Calculated properties

formula & case & functional & remark & energy barrier for hopping into an adjacent Ti vacancy [eV] \\
\hline
Sb substituting for Ti in amorphous Ti42Si8N50 & arithmetic mean over sites & r2SCAN meta-GGA & not checked against measurements; a learned potential made the glass; some hops end in hardly any well; sites were chosen for an easy hop of the host's atom & 0.70 \\
La substituting for Ti in amorphous TiSi & arithmetic mean over sites & r2SCAN meta-GGA & not checked against measurements; a learned potential made the glass; only 2 sites gave a value; sites were chosen for an easy hop of the host's atom & 0.54 \\